Simulation summary

gas-phase reaction Ti(OMe)4(AsH3) → Ti(OMe)4 + AsH3 / ωB97M-V//PBE0-D3(BJ) (remark: not checked against measurements; a ligand is only loosely held) / enthalpy of bond dissociation at 298 K 11.0 kJ mol⁻¹ / reaction free energy at 298 K and 1 bar -23 kJ mol⁻¹ / reaction free energy at 500 K and 1 bar -49 kJ mol⁻¹ / reaction free energy at 700 K and 1 bar -75 kJ mol⁻¹